Computed values

| Crystal | Symmetry | Case | Theory | Remark | Result | measured |
|---|---|---|---|---|---|---|
| NiPtSe4 | P2/m, No. 10 | (100) surface, outermost layer Se, subsurface Se and NiPt | r2SCAN+rVV10 | - | work of cleavage 31.3 meV/Å^2; direction-averaged surface stress (tensile positive) 0.9 N/m | - |
| YbFe2Ge2 | I4/mmm, No. 139 | (001) surface, outermost layer half a layer of Yb, subsurface Ge | r2SCAN | - | surface formation energy 1.45 J m⁻² | - |
| WO3 (tungsten(VI) oxide) | P-421m, No. 113 | (001) surface, outermost layer half a layer of O, subsurface W, from the bulk band edges | HSE06 | - | conduction band minimum below the vacuum level 6.20 eV | WO3 (P21/c): electron affinity = 6.4 eV |
| Cd2Si2AsP3 | C2, No. 5 | In replacing Cd (In_Cd) | r2SCAN with HSE06 band edges | - | donor level (0/+) above Ev 1.88 eV; donor ionization energy (0/+) 0.03 eV | - |
| LaP2 | Cc | (010) surface, ending in P over La | r2SCAN | - | direction-averaged surface stress (tensile positive) 0.5 N/m | - |
| Cu2Al2Te3S | C2 | Mg on Al's site, in the growth that favours it most | r2SCAN+rVV10 with HSE06 band edges | - | defect formation energy at mid-gap 0.26 eV | - |
| C2H4CuN8O2 | P-1, No. 2 | (10-1) surface, outermost layer H, subsurface N | r2SCAN+rVV10 | - | H surface-atom displacement along the outward normal, referenced to the slab center -0.51 Å | - |
| Ti2V2C3 | C2/m, No. 12 | neutral vanadium vacancy (Vac_V), V-rich chemical potentials | r2SCAN | - | unrelaxed defect formation energy 5.12 eV; Δμ_tot 0.0 μ_B | - |
| Mg2Ag2In | C2/c, No. 15 | (010) surface, outermost layer Mg2Ag2, subsurface In | r2SCAN | - | Ag surface-atom displacement along the outward normal, referenced to the slab center -0.34 Å; Mg surface-atom displacement along the outward normal, referenced to the slab center -0.10 Å | - |
| Sb2TeSe2 | R-3m | - | r2SCAN+rVV10 | - | monolayer electron affinity χ 4.58 eV; geometric thickness of one layer (without vdW radii) 7.15 Å; relaxation strain of the exfoliated layer -0.5 %; center-to-center distance between adjacent layers in the bulk 9.86 Å; closest atomic contact between neighboring layers 3.63 Å | - |
| wurtzite aluminum nitride | P63mc, No. 186 | Zn replacing Al (Zn_Al) | r2SCAN with HSE06 band edges | further charges may be stable | 300 K emission peak width (FWHM) for capture of a CBM electron by the 0 charge state 0.51 eV | - |
| GeSiS3 | P21/c, No. 14 | (110) surface, outermost layer Ge, subsurface 2 S | r2SCAN+rVV10 | - | surface formation energy 0.27 J m⁻² | - |
| TlNdS2 | R-3m, No. 166 | Pb replacing Tl (Pb_Tl) | HSE06 | further charges may be stable; 4f levels left out | transition level (-/+) above Ev 1.77 eV; transition level (-/+) below Ec 0.39 eV | - |
| monoclinic As2Se3 | P21/c | As vacancy, site 4e at 0.11 0.18 0.49, in the growth that favours it most | r2SCAN+rVV10 with HSE06 band edges | further charges may be stable | defect formation energy at mid-gap 0.88 eV | - |
| Y3ZrO6 | R-3, No. 148 | (21-31) surface, outermost layer O, subsurface 2 O and, on the other side, outermost layer O, subsurface Zr | r2SCAN | - | average isotropic surface stress (positive = tensile) 0.8 N/m | - |
| CuSi2P3 | Cc, No. 9 | small electron polaron | r2SCAN | no self-trapped carrier was found | trapping energy E_trap 0.00 eV | - |